LaKS4 in P4/nbm, no. 125 by r2SCAN+rVV10 => size of the La NMR quadrupolar coupling CQ 9.22 MHz, highest-frequency La NQR line 1.98 MHz, EFG Vzz (S) 25.8 ×10²¹ V/m², asymmetry parameter η of the S EFG tensor 0.03, size of the S NMR quadrupolar coupling CQ 43.3 MHz, highest-frequency S NQR line 21.7 MHz
HgAgRb2 in P21/m, no. 11 by r2SCAN => average partial charge on rubidium by Bader partitioning 0.67 e, average partial charge on silver by Bader partitioning -0.73 e, average partial charge on mercury by Bader partitioning -0.61 e
AlGaMg3 in Immm, no. 71 by r2SCAN => enthalpy of formation -0.03 eV/atom
CeNi3 in P63/mmc by r2SCAN => magnetic moment per atom 0.02 μB per atom
Ir3CuBa2O12 in P-1, no. 2 by r2SCAN+U => atomic volume 12.9 Å³ per atom
Au4Sr3Ge4 in Immm, no. 71 by r2SCAN => CIELAB lightness L* 78, a* (CIELAB colour) 4, b* (CIELAB color) 8, chroma in the CIE L*a*b* colour space 9
Dy2O3 in R-3c by r2SCAN => conduction-band effective mass parallel to the ab plane 0.53 m0, effective mass of electrons along the crystallographic c axis 0.40 m0
titanous chloride in C2/m, no. 12 by r2SCAN+U+rVV10 => hole DOS mass mdh 14 m0, effective density of states for holes at room temperature 1.3e+21 cm⁻³, ΔE to next VB (same spin) 0.00 eV
NaPbErCl6 in P-31c by r2SCAN+rVV10 shifted to the HSE06 gap (remark: 4f levels left out) => threshold energy for direct absorption of 1 per micrometer 5.24 eV, computed absorption onset relative to the band gap 0.25 eV, threshold energy for direct absorption of 10 per micrometer 5.41 eV, direct absorption coefficient at 589 nm 0.00 per μm, ideal solar cell efficiency for a 0.5 μm thick absorber with direct absorption only 0.0 %
BiCdBaK2Sb in Pmc21, no. 26 by r2SCAN+rVV10 => hole effective mass along the a axis 0.37 m0, hole effective mass along the c axis 0.63 m0, hole eff. mass (b direction) 5.7 m0
K2Hg2Bi in Immm by r2SCAN+rVV10 => mean Bader atomic volume of potassium 22.3 Å³, mean Bader atomic volume of mercury 36.6 Å³, mean Bader atomic volume of bismuth 49.2 Å³
SnBaP2Se8 in P-3, no. 147 by r2SCAN+rVV10 => elastic stiffness C11 72.4 GPa, elastic stiffness C12 19.6 GPa, elastic stiffness C13 15.7 GPa, elastic stiffness C33 61.3 GPa, elastic stiffness C44 19.5 GPa, elastic stiffness C14 2.9 GPa
LaAu2Sn3 in C2/m by r2SCAN => atomic volume 25.3 Å³ per atom
La6AsP2Se3 in C2/m by r2SCAN+rVV10 => incompressibility 76 GPa
PdCdRbBr6 in C2, no. 5 by r2SCAN+rVV10 shifted to the HSE06 gap => principal index of refraction at λ = 589 nm with vibration direction 24° from c 2.18, index of refraction at 27° to the a-axis for a wavelength of 589 nm 2.22, principal refractive index at 589 nm approximately along b* 2.31
GaCo3Nb2 in P63/mmc, no. 194 by r2SCAN => EFG Vzz (Nb) -3.63 ×10²¹ V/m², asymmetry parameter η of the Nb EFG tensor 0.00, size of the Nb NMR quadrupolar coupling CQ 28.1 MHz, highest-frequency Nb NQR line 4.68 MHz, EFG Vzz (Co) -2.29 ×10²¹ V/m², asymmetry parameter η of the Co EFG tensor 0.11